Computed values

a-SiO₂ terminated by OH at an areal density of 4.1 nm⁻², band of the Si-O stretch of O bonded to two Si (mixed with the O-Si stretch of SiH3 bonded to O; one mode per cell) at the reacting site after the step O-H* + SiH3(NiPr2) → O-SiH3* + HNiPr2, 1.5 nm² surface cell by PBEsol (remark: one small patch, and a learned potential made the glass; the product may have lower forms) -> ⟨d⟩ of the stretching bonds 1.619 angstrom
decomposition of surface-bound C₂H₂ to surface-bound CHC and hydrogen adatom on W(110) by harmonic transition-state theory on r²SCAN+rVV10//rev-vdW-DF2 (remark: the same calculation in rev-vdW-DF2 missed its lab check on barriers) -> 200 °C forward rate constant, log10(k/s⁻¹) 1.9, 300 °C forward rate constant, log10(k/s⁻¹) 3.9, 400 °C forward rate constant, log10(k/s⁻¹) 5.4, log10 kb (s⁻¹ per site, unit coverages) at 300 °C 2.1, log10 of the reaction probability per incident gas molecule at 300 °C 0.0
SnO₂ (P42/mnm) doped on the Sn site at an atomic ratio Sb/(Sb + Sn) = 3.12% (8.6×10²⁰ cm⁻³), neutral dopants in a periodic supercell, undoped r2SCAN lattice parameters, without SOC by r²SCAN (remark: not checked against measurements) -> carrier group velocity at the Fermi surface divided by that of the pristine host band, corrected for the array's zone folding 1, band-unfolding weight on the Fermi surface 94 %, fraction of the band's weight on antimony at the Fermi surface 5.9 %, replaced-atom character of the undoped band at the Fermi surface 1.7 %
interstitial H near the interface of Al2O3 on GaN(0001), 3.7 Å into the amorphous Al2O3 from interface 1, the Ga face, (0001), of GaN against Al2O3, bonded to 1 O at charge +1, bonded to 1 Al at charge -1 by HSE06 (remark: one site in one model; one charge is only metastable; its depth differs with its charge; this method missed its lab check) -> ε(+1/0) − E_VBM, GaN 4.59 eV, (+1/0) charge transition level below the CBM of GaN -1.38 eV, (+1/0) charge transition level above the VBM of amorphous Al₂O₃ 5.40 eV, (+1/0) charge transition level below the CBM of amorphous Al₂O₃ 0.03 eV